| formula | space group | system | functional | remark | result | expt. |
|---|---|---|---|---|---|---|
| TaSbO5 | I4mm, tetragonal | - | GGA-PBE | - | mean atomic volume 19.0 Å3/atom | - |
| MnAuAl4 | I422, tetragonal | - | GGA-PBE | doubtful | spin polarization near E_F 7.33 % | - |
| cubic ZrO2 | - | - | LDA | - | hole effective mass (harmonic mean over directions) 0.709 m_0 | - |
| Fe3Se4 | C2/m, monoclinic | - | GGA-PBEsol | - | average DOS within approximately ±0.2 eV of the Fermi level 0.901 states/eV per atom; spin polarization near E_F -27.82 %; maximum local spin moment 1.357 Bohr magnetons | ordered moment 2.27 μB (monoclinic, pseudo NiAs type, powder, for Fe, 4.2 K, Fe(2) site, 4(i), neutron diffraction) |
| tetragonal Ta5Si3 | - | - | r²SCAN | - | average DOS within approximately ±0.4 eV of the Fermi level 0.340 states/eV per atom | - |
| Ni20B6Sn3 | Fm-3m | +1.5% uniaxial strain along [111] | r²SCAN | doubtful | magnetic moment per atom 0.03 μ_B/atom | - |
| ScGaN2 | P4/mmm, tetragonal | -2.4% [100] uniaxial strain | PET-OMAD-S (machine-learned potential) | - | mean atomic volume 10.3 Å3/atom | - |
| TaW | Cmmm | - | GGA-PBEsol | - | distance from tungsten to the furthest atom in its first coordination sphere 2.789 angstrom | - |
| Rb2LiFeF6 | R-3m, rhombohedral | - | r²SCAN | - | magnetic moment per atom 0.50 μ_B/atom | - |
| Sn3Te2 | P2_1/m, monoclinic | - | MACE-MPA-0 (machine-learned potential) | - | mean atomic volume 33.4 Å3/atom | - |
| LuSc2N3 | Immm | +0.8% uniaxial strain along [001] | GGA-PBE | - | unit-cell edge length a 3.251 angstrom; lattice parameter b 4.606 angstrom; lattice parameter c 9.844 angstrom; mass density 6.915 g/cm3; average nearest-neighbor distance ⟨d_NN⟩ 2.276 angstrom; minimum distance from N to its nearest neighbors 2.263 angstrom | - |
| NaAgSe | Pmmm, orthorhombic | P = 15 GPa | MS2 | - | average DOS within approximately ±0.2 eV of the Fermi level 0.277 states/eV per atom | - |